{"formula": "amorphous In-Ga-Zn oxide (In:Ga:Zn = 1:1:2)", "case": "O atom (neighbours Ga at 1.84 Å (which has 4 O), Ga at 1.89 Å (5 O), Zn at 1.92 Å (5 O)), defect-free, quenched sample 2, 1 eV broadening, energy scale calibrated to ZnO's measured peak", "xc": "r2SCAN with a full core hole", "remark": "not checked against measurements; a learned potential made the glass", "peak cross-section of the O K-edge absorption (1st of 3 peaks) [Mb]": 1.04, "peak cross-section of the O K-edge absorption (2nd of 3 peaks) [Mb]": 1.25, "peak cross-section of the O K-edge absorption (3rd of 3 peaks) [Mb]": 0.37}
{"formula": "gas-phase ion-pair formation e⁻ + SiMe2(NEt2) → SiMe2⁻ + NEt2⁺ (rearranged) + e⁻", "xc": "PBE0-D3(BJ)//ωB97X-D3(BJ)", "remark": "not checked against measurements", "thermochemical threshold energy at 0 K [eV]": 7.54}